DFT results

We ran HSE06+D3 on F1 Ga1 S1 [Pnnm, orthorhombic] and found that its calculated lowest direct bandgap is 4.620 eV.